Within hybrid DFT (HSE06), tetragonal Au$_{2}$In$_{2}$BiSb (gold indium bismuth antimonide) (P-4m2, #115) (+3% biaxial strain in the (001) plane) (remark: without LO-TO splitting) is found to have a highest optical phonon frequency at Γ of 130 1/cm. rhombohedral BaSr$_{2}$In$_{4}$O$_{9}$ (barium strontium indium oxide) (R32, #155) was studied in SevenNet-l3i5 (machine-learned potential), where its shear modulus (VRH average) equals 38.34 GPa, its Hill-averaged Young's modulus equals 103.0 GPa, its elastic constant C$_{11}$ equals 184.8 GPa, its elastic constant C$_{12}$ equals 85.23 GPa, its elastic constant C$_{13}$ equals 57.51 GPa and its elastic constant C$_{33}$ equals 220.2 GPa. Within GW (G₀W₀@r²SCAN), monoclinic BiLaNa$_{2}$S$_{3}$Te (Pm, #6) (+0.5% uniaxial strain along [001]) is found to have a calculated bandgap energy of 2.77 eV. orthorhombic intermetallic NbRh$_{5}$ (Cmmm, #65) (+2.4% biaxial strain in the (001) plane, other dimensions held) was studied in DFT (PBEsol), where its lowest optical phonon frequency at Γ (imaginary shown as negative) equals 128.0 1/cm.